Formula & Space group & Case & observed & Functional & Remark & Result \\
\hline
rhombohedral La6Rh2CoAu & R3, rhombohedral & neutral vacancy on the rhodium sublattice (V_Rh) (next to 1 Au and 6 La), 30-atom supercell & - & r2SCAN meta-GGA & - & average DOS within approximately ±0.4 eV of the Fermi level 0.900 states/eV per atom \\
tetragonal Mg4AlSn & P4/mmm, tetragonal & zinc atom occupying an aluminum lattice site (Zn_Al), 1 of 4 replaced & - & r2SCAN meta-GGA & - & average DOS within approximately ±0.4 eV of the Fermi level 0.323 states/eV per atom \\
triclinic Ba5SrZn6Ga2 & P1, triclinic & dopants on mutually distant sites & - & BEEF-vdW & - & average DOS within approximately ±0.4 eV of the Fermi level 0.837 states/eV per atom \\
cubic Nb3Mo & Fm-3m, cubic & neutral vacancy on the molybdenum sublattice (V_Mo), 32-atom supercell & - & optB86b-vdW & - & average DOS within approximately ±0.4 eV of the Fermi level 1.148 states/eV per atom \\
monoclinic Zr8C3N2 & C2/m, monoclinic & neutral native carbon interstitial (C_i), 26-atom supercell & - & HSE06 hybrid DFT & - & average DOS within approximately ±0.4 eV of the Fermi level 0.269 states/eV per atom \\
perovskite YTiO3 & Pnma & - & ordered moment = 0.77 μB (powder, for Ti, low temperature, neutron diffraction) & GGA-PBEsol & - & average DOS within approximately ±0.4 eV of the Fermi level 0.390 states/eV per atom; spin polarisation in the vicinity of the Fermi level 64.10 %; maximum spin magnetic moment on a single atom 0.660 μB \\
tetragonal Ti2MoGa2 & P4/mbm, tetragonal & germanium atom occupying a gallium lattice site (Ge_Ga), 1 of 12 replaced & - & HSE06 hybrid DFT & - & average DOS within approximately ±0.4 eV of the Fermi level 0.443 states/eV per atom \\
cubic RhAu7 & Fm-3m, cubic & - & - & r2SCAN+D3(BJ)-ATM+SOC & - & average DOS within approximately ±0.4 eV of the Fermi level 0.561 states/eV per atom \\
trigonal Ti2SiMoC4 & P3m1, trigonal & boron atom occupying a carbon lattice site (B_C) (next to 1 Si and 3 Ti), 1 of 16 replaced & - & GGA-PBEsol & - & average DOS within approximately ±0.4 eV of the Fermi level 0.424 states/eV per atom \\
triclinic Ta3Nb2TiC6 & P1, triclinic & neutral titanium antisite on the niobium site (Ti_Nb) (site 1 of 2), 24-atom supercell & - & GGA-PBEsol & doubtful: it relaxed to a cell whose proportions differ from the given one's by over 8% & average DOS within approximately ±0.4 eV of the Fermi level 0.327 states/eV per atom \\
tetragonal Ag2ZnAlTe4 & I-4, tetragonal & indium atom occupying an aluminum lattice site (In_Al), 1 of 4 replaced & - & r2SCAN meta-GGA & - & average DOS within approximately ±0.4 eV of the Fermi level 0.509 states/eV per atom \\
orthorhombic SrCuO2 & Cmcm, orthorhombic & rubidium atom occupying a strontium lattice site (Rb_Sr), dopant: Rb, 12.5% & - & HSE06 hybrid DFT & - & average DOS within approximately ±0.4 eV of the Fermi level 0.115 states/eV per atom \\
orthorhombic MnFe3Ni & Fmm2, orthorhombic & - & - & r2SCAN meta-GGA & - & average DOS within approximately ±0.4 eV of the Fermi level 0.864 states/eV per atom; spin polarisation in the vicinity of the Fermi level -23.91 %; maximum spin magnetic moment on a single atom 3.089 μB \\
cubic Mg7Au & Fm-3m, cubic & neutral nitrogen interstitial defect (N_i), 64-atom supercell & - & r2SCAN meta-GGA & doubtful: the cell's symmetry or starting geometry may have kept it from a lower structure & average DOS within approximately ±0.4 eV of the Fermi level 0.391 states/eV per atom \\
Ca3Ru4Ga4 & I-43m & - & - & GGA-PBEsol & - & average DOS within approximately ±0.4 eV of the Fermi level 0.590 states/eV per atom \\
tetragonal CaMg2Cu2 & I4/mmm, tetragonal & cobalt atom occupying a copper lattice site (Co_Cu), 1 of 10 replaced & - & HSE06 hybrid DFT & - & average DOS within approximately ±0.4 eV of the Fermi level 0.392 states/eV per atom \\